1. hexagonal Hf₄AuGaN₂ (P-6m2): DFT-r2SCAN modulus of rigidity (G) 101 GPa, Young's modulus E 255 GPa, ν 0.26, ρ_calc 13.4 g/cm³, hydrostatic bulk modulus 179 GPa, universal anisotropy index A^U 0.02
2. Ca4Zn2In (R-3m): DFT-r2SCAN modulus of rigidity (G) 15.0 GPa, Young's modulus E 38.0 GPa, ν 0.27, ρ_calc 3.34 g/cm³, hydrostatic bulk modulus 27.3 GPa, universal anisotropy index A^U 0.64